the In2AuPd8 (110) surface (C2/m, No. 12) (7.7 Å thick) was studied in vdW-DF-cx, where its electron work function equals 4.58 eV. Within PBEsol, the Ga2Co3Fe (110) surface (P4/mmm, No. 123) (8.0 Å thick) is found to have an electron work function of 4.95 eV.